First-principles data

## Be₃ZnSe₄ (space group I4̄2m, No. 121)
DFT-r2SCAN results
net magnetic moment μ: 0.0 μB per atom

## columbite-type magnesium niobate
DFT-HSE06 results
net magnetic moment μ: 0.0 μB per atom

## Rb2LiVO4 (space group Cc)
r2SCAN+rVV10 results
net magnetic moment μ: 0.0 μB per atom

## Li7Zn5Ge3 (space group P-43m)
DFT-r2SCAN results
net magnetic moment μ: 0.0 μB per atom

## Tl₂Te₂Se (space group Pnma, No. 62)
DFT-r2SCAN results
net magnetic moment μ: 0.0 μB per atom

## Mn₂HfB₄ (space group Immm, No. 71)
DFT-r2SCAN results
net magnetic moment μ: 0.7 μB per atom

## Ti₂Na₄Se₃S₃ (space group P1, No. 1)
r2SCAN+rVV10 results
net magnetic moment μ: 0.0 μB per atom

## InPtMg (space group F4̄3m, No. 216)
DFT-r2SCAN results
net magnetic moment μ: 0.0 μB per atom

## BiRbO₂ (space group C2/c, No. 15)
DFT-HSE06 results
net magnetic moment μ: 0.0 μB per atom

## GeSiO₄ (space group Cmmm, No. 65)
DFT-r2SCAN results
net magnetic moment μ: 0.0 μB per atom

## LuAgMgS3 (space group R3m)
DFT-PBEsol results
net magnetic moment μ: 0.0 μB per atom

## PtBa (space group Cmcm, No. 63)
r2SCAN+rVV10 results
net magnetic moment μ: 0.0 μB per atom

## alpha-quartz beryllium fluoride (space group P3₁21, No. 152)
DFT-r2SCAN results
net magnetic moment μ: 0.0 μB per atom

## PbAu₃Si (space group Amm2, No. 38)
DFT-PBEsol results
net magnetic moment μ: 0.0 μB per atom

## Sc2CoIn (space group P4/mmm)
DFT-r2SCAN results
remark: the magnetic order is undecided
net magnetic moment μ: 0.3 μB per atom

## AlTm₂Ge₂ (space group P4/mbm, No. 127)
DFT-r2SCAN results
remark: 4f moments left out
net magnetic moment μ: 0.0 μB per atom

## Al₄Sc₅Ca₃ (space group P4/mmm, No. 123)
DFT-r2SCAN results
net magnetic moment μ: 0.1 μB per atom

## SnTi₂BaO₆ (space group R3m, No. 160)
r2SCAN+rVV10 results
net magnetic moment μ: 0.0 μB per atom

## titanium monohydride (space group Fm3̄m, No. 225)
DFT-PBEsol results
net magnetic moment μ: 0.0 μB per atom

## Al₂BaH₂ (space group P3̄m1, No. 164)
DFT-r2SCAN results
net magnetic moment μ: 0.0 μB per atom

## CaLaMg2 (space group Fm-3m)
DFT-PBEsol results
net magnetic moment μ: 0.0 μB per atom

## Ba2PtTe (space group Fm-3m)
DFT-r2SCAN results
net magnetic moment μ: 0.0 μB per atom

## AlVTi₂C₂ (space group P6₃/mmc, No. 194)
DFT-r2SCAN results
net magnetic moment μ: 0.0 μB per atom

## ZnCH₂F₄ (space group F4̄3m, No. 216)
DFT-r2SCAN results
net magnetic moment μ: 0.0 μB per atom